InGaO3 [R32], -2.25% biaxial strain in the (0001) plane by DFT-PBEsol -> calculated min. direct gap 1.605 eV [experiment: unstrained InGaO3 (β-Ga2O3 type, C2/m): band gap = 3.3 eV (approximate)]
Sn3ZrS4Se4, isolated sheet by DFT-PBE (remark: doubtful) -> CBM depth below vacuum 5.8 eV
ZrSi5N8 [R-3m] by DFT-r2SCAN -> calculated min. direct gap 2.111 eV
tetragonal Ce2AsO2 [I4/mmm, No. 139] by SevenNet-0 (machine-learned potential) -> C44 17.69 GPa, Poisson's ratio (Voigt–Reuss–Hill average) 0.333, longitudinal sound velocity vl (polycrystalline) 4.259 km s⁻¹, vt (polycrystal) 2.134 km s⁻¹, Debye temperature ΘD from the average sound velocity 267.8 K
tetragonal CuMg2O2Cl2 [I4/mmm, No. 139] by rev-vdW-DF2 -> theoretical density 3.403 g/cm3, average distance from each atom to its closest neighbor 2.222 Å, cell length a 3.718 Å, lattice parameter c 15.18 Å, mean distance d_avg of the 4 nearest atoms from the Mg site 2.316 Å
orthorhombic ordered Mg0.5Zn0.5F2 [Cmmm, No. 65], -1.6% uniaxial strain along [010] by DFT (LDA) -> atomic volume 11 Å3/atom
monoclinic Sn2CdSe2Te [C2, No. 5], C2 order with 50% unlike pairs by DFT-PBEsol -> DOS near EF (about ±0.4 eV) 0.169 states/eV per atom, configurational energy (Imm2 ordering taken as zero) -0.913 meV per atom
LaB6 [Pm-3m] by SCAN -> DOS near EF (about ±0.2 eV) 0.128 states/eV per atom
Hf4Zr3N7 [R-3m], -0.5% uniaxial strain along [0001] by MACE-MPA-0 (machine-learned potential) -> E(ε) − E(0) 0.253 meV per atom, longitudinal stress in uniaxial tension (+) or compression (−) -1.368 GPa
2H delafossite InCuO2, -1% biaxial strain in the (0001) plane by PET-OMAD-S (machine-learned potential) -> E(ε) − E(0) 1.692 meV per atom, direction-averaged in-plane stress σip (positive for tension) -2.002 GPa
WSe2, sheet, +4% biaxial strain in its plane by DFT-PBE (remark: without LO-TO splitting) -> highest Γ-point phonon frequency 286 cm⁻¹
orthorhombic SnPbSSe [Amm2, No. 38], -1% uniaxial strain along [100] by rev-vdW-DF2 (remark: doubtful) -> me* 0.21 m_0
WMoS2Se2 [P-6m2], -4.5% biaxial strain in the (0001) plane by PBE+D3(BJ) -> lowest optical-branch frequency at the BZ center (negative for an imaginary mode) 32.43 cm⁻¹, mean electronic dielectric constant ε∞ 13.52, directionally averaged long-wavelength refractive index 3.677
hexagonal Ga6AgIr [P-6m2, No. 187], at 6 GPa by PET-OMAD-S (machine-learned potential) -> atomic volume 16 Å3/atom
Hf3As2S3 [P-62m] by DFT-PBEsol -> atomic volume 20 Å3/atom
cubic perovskite TiSrO3, at 4 GPa by DFT-PBEsol -> εs 909 [experiment: TiSrO3 (Pm-3m) at ambient pressure: static permittivity = 310 (293 K)]